Computed values

According to DFT (r2SCAN), Ag2BaS3SeSi (P1, no. 1) has a strong-absorption onset (α = 10 μm⁻¹) of 3.061 eV, a reflectivity R(λ = 589 nm) of 20.84 %, a refractive index at 589 nm of 2.680, an extinction coefficient at 589 nm of 0.016, a refractive index at 193 nm of 2.179 and an extinction coefficient at 193 nm of 1.599.
According to TASK, O2Se2Sr2Zr (I4/mmm, no. 139) (lattice fixed to that of Sr2ZrO2S2) has a strong-absorption onset (α = 10 μm⁻¹) of 3.421 eV, a reflectivity R(λ = 589 nm) of 16.32 %, a refractive index at 589 nm of 2.355, an extinction coefficient at 589 nm of 0.000, a refractive index at 193 nm of 2.749 and an extinction coefficient at 193 nm of 0.983.
At the GW (G0W0 from r²SCAN) level, ordered In0.375Ga0.5Al0.125N (Pm, no. 6) shows a strong-absorption onset (α = 10 μm⁻¹) of 3.280 eV, a reflectivity R(λ = 589 nm) of 19.63 %, a refractive index at 589 nm of 2.579, an extinction coefficient at 589 nm of 0.159, a refractive index at 193 nm of 2.540 and an extinction coefficient at 193 nm of 1.038.
According to DFT (PBEsol), Pb3Te2Br2 (C2/m) (+1.5% biaxial strain in the (001) plane, other dimensions held) has a strong-absorption onset (α = 10 μm⁻¹) of 1.669 eV, a reflectivity R(λ = 589 nm) of 47.79 %, a refractive index at 589 nm of 4.593, an extinction coefficient at 589 nm of 1.977, a refractive index at 193 nm of 1.190 and an extinction coefficient at 193 nm of 1.227.
According to mTASK, 4H-S2Sn (uniaxial strain ∥ [11-20]: +2%) has a strong-absorption onset (α = 10 μm⁻¹) of 3.897 eV, a reflectivity R(λ = 589 nm) of 18.02 %, a refractive index at 589 nm of 2.475, an extinction coefficient at 589 nm of 0.000, a refractive index at 193 nm of 2.693 and an extinction coefficient at 193 nm of 0.897. As measured, unstrained S2Sn (CdI2 type, P-3m1) has a refractive index of 2.72 (single crystal, at 2100 nm, in the basal plane, 300 K, reflectivity).
At the HSE06+D3 level, O3Sb2 (C2/m, no. 12) shows a strong-absorption onset (α = 10 μm⁻¹) of 3.310 eV, a reflectivity R(λ = 589 nm) of 17.84 %, a refractive index at 589 nm of 2.462, an extinction coefficient at 589 nm of 0.000, a refractive index at 193 nm of 2.058 and an extinction coefficient at 193 nm of 1.617. Experiment gives O3Sb2 (cubic, Fd-3m) a refractive index of 2.087 (at 589 nm, 298 K).
According to rev-vdW-DF2, HgMoF6 (Fm-3m) has a strong-absorption onset (α = 10 μm⁻¹) of 4.454 eV, a reflectivity R(λ = 589 nm) of 5.210 %, a refractive index at 589 nm of 1.591, an extinction coefficient at 589 nm of 0.000, a refractive index at 193 nm of 0.743 and an extinction coefficient at 193 nm of 0.793.
At the LAK level, Al4N3P (Cm) shows a strong-absorption onset (α = 10 μm⁻¹) of 4.630 eV, a reflectivity R(λ = 589 nm) of 16.93 %, a refractive index at 589 nm of 2.398, an extinction coefficient at 589 nm of 0.015, a refractive index at 193 nm of 2.844 and an extinction coefficient at 193 nm of 1.300.
At the DFT (r2SCAN) level, ordered Mg0.2Cd0.4Zn0.4O (I-4m2, no. 119) shows a strong-absorption onset (α = 10 μm⁻¹) of 2.585 eV, a reflectivity R(λ = 589 nm) of 13.01 %, a refractive index at 589 nm of 2.047, an extinction coefficient at 589 nm of 0.359, a refractive index at 193 nm of 1.916 and an extinction coefficient at 193 nm of 0.568.
At the r²SCANh level, Ag2HfO6Se (R3, no. 146) shows a strong-absorption onset (α = 10 μm⁻¹) of 3.131 eV, a reflectivity R(λ = 589 nm) of 15.01 %, a refractive index at 589 nm of 2.259, an extinction coefficient at 589 nm of 0.103, a refractive index at 193 nm of 2.121 and an extinction coefficient at 193 nm of 0.537.
At the r²SCAN+rVV10 level, Ge3Cl2Br4 (P-3m1) shows a strong-absorption onset (α = 10 μm⁻¹) of 3.403 eV, a reflectivity R(λ = 589 nm) of 20.35 %, a refractive index at 589 nm of 2.644, an extinction coefficient at 589 nm of 0.000, a refractive index at 193 nm of 1.699 and an extinction coefficient at 193 nm of 2.260.
According to TASK, MnO8Sc2Te (Cmmm, no. 65) (magnetic ordering: ferromagnetic) has a strong-absorption onset (α = 10 μm⁻¹) of 2.847 eV, a reflectivity R(λ = 589 nm) of 16.83 %, a refractive index at 589 nm of 2.365, an extinction coefficient at 589 nm of 0.228, a refractive index at 193 nm of 1.924 and an extinction coefficient at 193 nm of 0.611.
According to r²SCAN0, Hg2S3Zn (Cc, no. 9) has a strong-absorption onset (α = 10 μm⁻¹) of 2.474 eV, a reflectivity R(λ = 589 nm) of 22.56 %, a refractive index at 589 nm of 2.808, an extinction coefficient at 589 nm of 0.057, a refractive index at 193 nm of 2.304 and an extinction coefficient at 193 nm of 1.036.
According to DFT (PBEsol), AgCa2Cl6Li (R3, no. 146) (2 GPa) has a strong-absorption onset (α = 10 μm⁻¹) of 4.973 eV, a reflectivity R(λ = 589 nm) of 10.43 %, a refractive index at 589 nm of 1.954, an extinction coefficient at 589 nm of 0.000, a refractive index at 193 nm of 2.518 and an extinction coefficient at 193 nm of 0.743.
At the DFT (r2SCAN) level, Ga2GeMgO6 (R3, no. 146) shows a strong-absorption onset (α = 10 μm⁻¹) of 5.078 eV, a reflectivity R(λ = 589 nm) of 10.08 %, a refractive index at 589 nm of 1.930, an extinction coefficient at 589 nm of 0.000, a refractive index at 193 nm of 2.207 and an extinction coefficient at 193 nm of 0.304.
According to DFT (r2SCAN), Ca2MgMoO6 (P-1, no. 2) (lattice fixed to that of Sr2MgMoO6) has a strong-absorption onset (α = 10 μm⁻¹) of 3.153 eV, a reflectivity R(λ = 589 nm) of 18.19 %, a refractive index at 589 nm of 2.487, an extinction coefficient at 589 nm of 0.000, a refractive index at 193 nm of 1.874 and an extinction coefficient at 193 nm of 0.048.
According to DFT (PBEsol), BLiSe2 (I-42d, no. 122) has a strong-absorption onset (α = 10 μm⁻¹) of 3.710 eV, a reflectivity R(λ = 589 nm) of 22.95 %, a refractive index at 589 nm of 2.839, an extinction coefficient at 589 nm of 0.000, a refractive index at 193 nm of 2.293 and an extinction coefficient at 193 nm of 2.308.
At the MS1 level, In3Al3Sb2As4 (P3m1) shows a strong-absorption onset (α = 10 μm⁻¹) of 2.070 eV, a reflectivity R(λ = 589 nm) of 36.77 %, a refractive index at 589 nm of 4.011, an extinction coefficient at 589 nm of 0.510, a refractive index at 193 nm of 1.058 and an extinction coefficient at 193 nm of 2.392.
According to DFT (PBEsol), ordered Sr2Ta0.5Nb0.5NO3 (Amm2, no. 38) has a strong-absorption onset (α = 10 μm⁻¹) of 3.082 eV, a reflectivity R(λ = 589 nm) of 18.98 %, a refractive index at 589 nm of 2.532, an extinction coefficient at 589 nm of 0.157, a refractive index at 193 nm of 2.042 and an extinction coefficient at 193 nm of 0.935.
According to HSE03, ordered In0.5Sc0.5BN2 (P3m1, no. 156) has a strong-absorption onset (α = 10 μm⁻¹) of 3.829 eV, a reflectivity R(λ = 589 nm) of 20.93 %, a refractive index at 589 nm of 2.686, an extinction coefficient at 589 nm of 0.017, a refractive index at 193 nm of 2.538 and an extinction coefficient at 193 nm of 1.159.
At the DFT (PBEsol) level, ordered Mg0.5Hg0.25Zn0.25S (Cm, no. 8) (under biaxial strain of -1.5% in the (010) plane) shows a strong-absorption onset (α = 10 μm⁻¹) of 2.569 eV, a reflectivity R(λ = 589 nm) of 21.63 %, a refractive index at 589 nm of 2.708, an extinction coefficient at 589 nm of 0.269, a refractive index at 193 nm of 2.198 and an extinction coefficient at 193 nm of 1.703.
According to M11, Cd3Pb2Se6Sn (P3m1, no. 156) has a strong-absorption onset (α = 10 μm⁻¹) of 5.016 eV, a reflectivity R(λ = 589 nm) of 23.57 %, a refractive index at 589 nm of 2.887, an extinction coefficient at 589 nm of 0.000, a refractive index at 193 nm of 4.076 and an extinction coefficient at 193 nm of 2.404.
At the DFT (PBEsol) level, F6Fr2Pt (Fm-3m, no. 225) (lattice fixed to that of Fr2NiF6) shows a strong-absorption onset (α = 10 μm⁻¹) of 5.081 eV, a reflectivity R(λ = 589 nm) of 7.305 %, a refractive index at 589 nm of 1.741, an extinction coefficient at 589 nm of 0.000, a refractive index at 193 nm of 3.063 and an extinction coefficient at 193 nm of 1.728.
At the hybrid DFT (HSE06) level, HfMg2O4 (C2/m, no. 12) shows a strong-absorption onset (α = 10 μm⁻¹) of 6.753 eV, a reflectivity R(λ = 589 nm) of 7.450 %, a refractive index at 589 nm of 1.751, an extinction coefficient at 589 nm of 0.000, a refractive index at 193 nm of 2.157 and an extinction coefficient at 193 nm of 0.084.